DFT results

In₂BP₃ (I4̄m2, tetragonal) by AM05 (remark: doubtful: the gap is so narrow that the bands may be inverted) → electron band mass 0.28 m_0
Tl₃FBr₂ (Immm, orthorhombic) by PBEsol → electron band mass 0.29 m_0
CsBaHgSb (F4̄3m, cubic) by vdW-DF3-opt2 → electron band mass 0.18 m_0
Sr2As2O2Te3 (C2/m) by PBEsol → electron band mass 0.31 m_0
ScInNb₂O₈ (P2, monoclinic) by PBEsol → electron band mass 1.82 m_0
Ca₄ZnO₅ (I4, tetragonal) by r2SCAN → electron band mass 0.43 m_0
InGa₃Se₄Te₂ (Cm, monoclinic) by r2SCAN → electron band mass 0.16 m_0
TlInF₂ (Imma, orthorhombic) by LMBJ → electron band mass 0.38 m_0
Ca₂CdSO₆ (R3̄, rhombohedral) by LDA → electron band mass 0.53 m_0
Sr₃STe₂ (P3̄m1, trigonal) by GLLB-SC → electron band mass 0.40 m_0
AlB₂PAs₂ (Imm2, orthorhombic) by r2SCAN → electron band mass 0.36 m_0
HfSi₂S₆ (P3̄1m, trigonal) by rev-vdW-DF2 → electron band mass 0.52 m_0
ScGa₅N₆ (P4̄m2, tetragonal) by TASK → electron band mass 0.24 m_0
AgNa₂BiBr₆ (R3, rhombohedral) by TASK → electron band mass 0.76 m_0
BaSrNBr (R3m, rhombohedral) by vdW-DF2 → electron band mass 0.27 m_0
Li5PS (P4/mmm) by LDA → electron band mass 0.51 m_0
LaLuO₃ (Pmn2₁, orthorhombic) by r2SCAN+D3(BJ)-ATM → electron band mass 0.69 m_0
SrSc₂O₄ (P2₁/m, monoclinic) by PBEsol (remark: doubtful) → electron band mass 1.41 m_0
K3H2Cl (P-3m1) by PBEsol+D3(BJ)-ATM → electron band mass 0.51 m_0
CdZnSi₂Sb₄ (I4̄, tetragonal) by AM05 → electron band mass 0.03 m_0
KRhS₂ (P3̄m1, trigonal) by r2SCAN → electron band mass 0.46 m_0
Cu₂Al₂Se₃S (C2, monoclinic) by PBEsol → electron band mass 0.14 m_0
ordered BaSe₁.₅S₀.₅ (P1, triclinic) by optB88-vdW (remark: doubtful) → electron band mass 0.16 m_0
ordered In₀.₈Al₀.₂As (R3m, rhombohedral) by r2SCAN → electron band mass 0.03 m_0
YAgTe2 (P212121) by LDA → electron band mass 0.64 m_0
Ba₂TlInSb₂ (Cm, monoclinic) by AK13 (remark: doubtful) → electron band mass 0.77 m_0
Zn₂SnGePAs₃ (P1, triclinic) by r2SCAN+D3(BJ) → electron band mass 0.06 m_0
YInO₃ (Pnma, orthorhombic) by optB86b-vdW → electron band mass 0.38 m_0
Ga₂Al₃P₃As₂ (Imm2, orthorhombic) by MGGAC (remark: doubtful) → electron band mass 0.37 m_0
Sr₂CaPbTe₄ (P2/m, monoclinic) by r2SCAN (remark: doubtful) → electron band mass 0.40 m_0
GaSi₂HS (P3m1, trigonal) by TASK → electron band mass 0.29 m_0
K₂PdH₂ (I4/mmm, tetragonal) by sX-LDA → electron band mass 0.34 m_0